First-principles data

monoclinic HfO2 (P21/c), Ta on Hf's site next to Zr on Hf's site, charge -1, spin 1, about C1 symmetry, nucleus: Hf with 7 O at 2.04 to 2.26 Å, 3.4 Å from the atom with the most spin
functional: HSE06
N↑ − N↓ in the atom's Voronoi cell: 0.016 electrons
atomic d spin population ρ_d (PAW sphere): 0.015 electrons